## CdSeO4 [Pmn21]
r2SCAN shifted to the HSE06 gap results
refractive index at 589 nm (along a): 1.82
refractive index at 589 nm (along b): 1.85
refractive index at 589 nm (along c): 1.86

## calcium zirconium selenide [P63/mmc]
r2SCAN+rVV10 results
wavelength (dip in reflectance): 460 nm
reflectance (dip in reflectance): 30 %

## MnNiRuSi [F-43m]
r2SCAN results
formation energy: -0.5 eV/atom

## PrAuAl [Pnma]
r2SCAN results
remark: metallic, and in good metals electrons carry most of the heat
electronic thermal conductivity by Wiedemann Franz at 300 K: 8.5 W/(m K)
bulk over shear modulus: 2.43
longitudinal sound speed: 3.83 km/s
transverse sound speed: 1.97 km/s
mean sound speed: 2.21 km/s
Debye temperature: 233 K
minimum lattice thermal conductivity: 0.54 W/(m K)

## SbTe [Imm2]
r2SCAN+rVV10 results
electrons per atom (filled shells, Sb 5s): 1.8
band centre from the Fermi level (filled shells, Sb 5s): -9.14 eV
electrons per atom (filled shells, Sb 5p): 3.0
band centre from the Fermi level (filled shells, Sb 5p): -3.42 eV
electrons per atom (filled shells, Te 5s): 1.9
band centre from the Fermi level (filled shells, Te 5s): -11.20 eV

## Mg2Ni6N [Fm-3m]
r2SCAN results
electrons per atom (filled shells, Ni 3d): 8.9
band centre from the Fermi level (filled shells, Ni 3d): -2.07 eV
electrons per atom (filled shells, N 2p): 4.3
band centre from the Fermi level (filled shells, N 2p): -7.34 eV

## LiBiIn4S8 [R3m]
r2SCAN shifted to the HSE06 gap results
refractive index at long wavelengths: 2.61
electronic permittivity: 6.82
refractive index at 589 nm: 2.89
birefringence at long wavelengths: 0.046
birefringence at 589 nm: 0.106
onset of direct absorption at 1 per μm: 2.00 eV

## CaAu6Zn4 [P-6m2]
r2SCAN results
field gradient Vzz (Ca): -1.80 ×10²¹ V/m²
field gradient's asymmetry (Ca): 0.00
quadrupole coupling size (Ca): 1.78 MHz
highest NQR line (Ca): 0.382 MHz